DFT results

Lu7Pd2Te2 (Imm2) by DFT (r2SCAN) → volume-specific absorption cross-section σ_abs/V of a small sphere in H₂O (400–700 nm) 22 μm²/μm³, volume-specific absorption cross-section σ_abs/V of a small sphere in H₂O (700–1350 nm) 6.5 μm²/μm³
Bi2ZnCrO6 (P1) by r2SCAN+U → hole effective mass at 6° from [01−1] 1.4 m0, hole effective mass at 12° from [1−1−1] 3.6 m0, hole effective mass at 11° from [111] 15 m0
rhombohedral lanthanum cobalt manganite by r2SCAN+U → number of 5d electrons per lanthanum atom in filled states 1.1, VBM-referenced center of mass of the occupied La 5d partial DOS -3.39 eV, number of 4f electrons per lanthanum atom in filled states 0.2, VBM-referenced center of mass of the occupied La 4f partial DOS -2.50 eV, number of 3d electrons per cobalt atom in filled states 7.1, VBM-referenced center of mass of the occupied Co 3d partial DOS -2.79 eV
K2Hf(OH)6 (R-3) by r2SCAN+rVV10 → principal EFG component V_zz at the H site 3.23 ×10²¹ V/m², η_Q(H) 0.01, magnitude of the H quadrupole coupling constant 0.223 MHz, H NQR frequency ν_NQR (highest line) 0.168 MHz
Ni6AlGe (P4/mmm) by DFT (r2SCAN) → orbital-resolved DOS at E_F for Ni 3d (eV⁻¹ per Ni atom) 0.81, orbital-resolved DOS at E_F for Al 3p (eV⁻¹ per Al atom) 0.068, orbital-resolved DOS at E_F for Ge 4s (eV⁻¹ per Ge atom) 0.014, orbital-resolved DOS at E_F for Ge 4p (eV⁻¹ per Ge atom) 0.11
ScHf5 (P-62m) by DFT (r2SCAN) → bare Drude plasma energy 3.40 eV, minimum unscreened plasma energy over polarizations 3.11 eV, lowest-energy plasmon 16.37 eV, solar absorptance at zero transmittance 43 %, fraction of daylight transmitted by a 10-nm-thick film 18 %, spectral width of the hyperbolic regime 0.00 eV
Mg3ZrIr4 (Im-3m) by DFT (r2SCAN) → imaginary part of the interband dielectric function at 0.5 eV 55, imaginary part of the interband dielectric function at 0.75 eV 41, imaginary part of the interband dielectric function at 1 eV 20, imaginary part of the interband dielectric function at 1.25 eV 14, imaginary part of the interband dielectric function at 1.5 eV 12, imaginary part of the interband dielectric function at 2 eV 20
Ti6SnSb (Amm2) by DFT (r2SCAN) → logarithmic derivative of the magnetic moment with respect to volume 3.61, B 117 GPa